## trigonal CdHgSeTe (P3m1)
r2SCAN meta-GGA results
lattice constant a: 4.504 Å
c-axis lattice parameter: 7.367 Å